CuMnSrAs2 (I-4m2, tetragonal) was studied in r²SCAN, where its formation energy per atom equals -0.76 eV atom⁻¹.
La3ScSb2 (Immm) was studied in r2SCAN+rVV10, where its formation energy per atom equals -1.01 eV atom⁻¹.
Al4Pt2V (R-3m, rhombohedral) was studied in r²SCAN, where its formation energy per atom equals -0.92 eV atom⁻¹.
Within r2SCAN+rVV10, NaGdTe4 (P4/nbm) is found to have a formation energy per atom of -1.02 eV atom⁻¹.
Within r2SCAN+rVV10, HgCu2K2Cl6 (C2/m, monoclinic) is found to have a formation energy per atom of -1.26 eV atom⁻¹.
Within r²SCAN, Cu2AgLaF8 (I-4, tetragonal) is found to have a formation energy per atom of -2.53 eV atom⁻¹.
Ag2NaICl8 (P2/m, monoclinic) was studied in r2SCAN+rVV10, where its formation energy per atom equals -0.73 eV atom⁻¹.
Within r²SCAN, Zn2ScSi (P4/mmm, tetragonal) is found to have a formation energy per atom of -0.40 eV atom⁻¹.
CuMg11La (C2/m, monoclinic) was studied in r²SCAN, where its formation energy per atom equals -0.07 eV atom⁻¹.
La4GePS2 (P2/m, monoclinic) was studied in r2SCAN+rVV10, where its formation energy per atom equals -1.97 eV atom⁻¹.
VMnNaSe3 (P21/m, monoclinic) was studied in r²SCAN, where its formation energy per atom equals -1.05 eV atom⁻¹.
Within r2SCAN+rVV10, Sn2AuTe (R3m, rhombohedral) is found to have a formation energy per atom of -0.10 eV atom⁻¹.
Na3ScP2O8 (C2/m, monoclinic) was studied in r²SCAN, where its formation energy per atom equals -2.75 eV atom⁻¹.
SnNi6Sb (Pmm2, orthorhombic) was studied in r²SCAN, where its formation energy per atom equals -0.11 eV atom⁻¹.
GaIr6Cr5 (Immm, orthorhombic) was studied in r²SCAN, where its formation energy per atom equals -0.29 eV atom⁻¹.
Within r2SCAN+rVV10, Ag2HgSeBr2 (Cmc21) is found to have a formation energy per atom of -0.36 eV atom⁻¹.